First-principles data

- Si(NH₃)H₂I₂ [Pmn2₁]: PBE+D3 volumetric mass density 2.86 g cm⁻³